DFT results

1. Ba₃AlS₄Cl in Pnma: r²SCAN bulk modulus 44 GPa
2. LaCo2Ge2 in I4/mmm: r²SCAN formation energy -0.5 eV per atom
3. Dy₆CoTe₂ in Amm2: r²SCAN volume 26 Å³ per atom
4. suolunite (Ca₂Si₂O₅(OH)₂·H₂O): HSE06 calculated band gap 7.2 eV
5. hexagonal Co2Ge in P63/mmc: r²SCAN net magnetic moment 0.0 μB per atom
6. Ti₅In₂Sb in Fmmm: r2SCAN+rVV10 largest atomic moment 0.76 μB, magnetisation 0.00 T, size of the spin polarisation at Fermi level 0.00 %, lead of parallel spins over the best other order -20 meV per magnetic atom
7. (111) Ca₂CrNbO₆ surface in P2₁/c: r²SCAN surface energy 1.5 J/m²
8. Ca(PF₆)₂ in P4̄m2: the RPA on formation and cohesion (on r2SCAN's orbitals) cohesive energy by the RPA 4.08 eV per atom, formation energy by the RPA -2.96 eV per atom